Crystal & Symmetry & System & Functional & r2SCAN molecular adsorption energy of H2 [eV] \\
\hline
RuSbAs (001) surface & P21/c, No. 14 & - & r2SCAN & -0.61 \\
nickel hydride (Ni8H7) & Fm-3m, No. 225 & (100) surface plane & r2SCAN & -0.47 \\
lanthanum gold bismuth antimonide (La5Au2Bi3Sb2) & I4/mmm, No. 139 & (001) surface plane & r2SCAN & -0.12 \\
barium bismuth oxide (Ba7Bi3O2) & I4/mmm, No. 139 & (001) surface plane & r2SCAN & -0.11 \\
magnesium zirconium nitride (MgZr6N8) & Fm-3m, No. 225 & (100) surface plane & r2SCAN & -0.22 \\
strontium ruthenium oxide (Sr4Ru3O12) & R-3, No. 148 & (0001) surface plane & r2SCAN & -0.08 \\
Mg4Pd5Sb4 & P-43m & (110) surface & r2SCAN & -0.06 \\
lutetium bismuth oxide (LuBiO2) & R-3m, No. 166 & (01-12) surface plane & r2SCAN & -0.14 \\
tantalum niobium sulfide (TaNb4S4) & Pm, No. 6 & (10-1) surface plane & r2SCAN & -0.50 \\
yttrium cobalt vanadium oxide (Y6CoV5O24) & F222, No. 22 & (110) surface plane & r2SCAN & -0.14 \\
wolframite-type ScTaO4 (11-1) surface & - & - & r2SCAN & -0.18 \\
strontium tin oxide (Sr2SnO4) & Pbam, No. 55 & (111) surface plane & r2SCAN & -0.11 \\
KNaMgGeO4 (100) surface & I-4, No. 82 & - & r2SCAN & -0.18 \\
Ca2Zr3O8 & P-1 & (201) surface & r2SCAN & -0.15 \\
LaSbSe (001) surface & P4/nmm, No. 129 & - & r2SCAN & -0.11 \\
Co2Sb3As & P-1 & (100) surface & r2SCAN & -0.44 \\
Rh2Pd6ZnIn7 & Fd-3m & (110) surface & r2SCAN & -0.21 \\
nickel copper indium antimonide (Ni2Cu4InSb) & P-4m2, No. 115 & (112) surface plane & r2SCAN & -0.23 \\
cesium indium bromide (CsIn3Br6) & Pnnm, No. 58 & (001) surface plane & r2SCAN & -0.06 \\
Nb-Cu-Au-In compound NbCuAu7In & Cm, No. 8 & (113) surface plane & r2SCAN & -0.60 \\
Ruddlesden–Popper Sr3Ir2O7 (100) surface & C2/c, No. 15 & - & r2SCAN & -0.09 \\
Ni-Rh-Ga-Al compound Ni4RhGaAl4 & R3m, No. 160 & (11-20) surface plane & r2SCAN & -0.11 \\
Rh-Pd-Zn-In compound RhPd3ZnIn3 & R-3m, No. 166 & (11-20) surface plane & r2SCAN & -0.37 \\
Tb-Pd-Ga compound Tb3Pd3Ga8 & Cmcm, No. 63 & (010) surface plane & r2SCAN & -0.16 \\
C15b Laves phase MgCu4Sn (111) surface & - & - & r2SCAN & -0.06 \\
ThSbSe (001) surface & P4/nmm, No. 129 & - & r2SCAN & -0.08 \\
Sr4InO5 & I4 & (130) surface & r2SCAN & -0.10 \\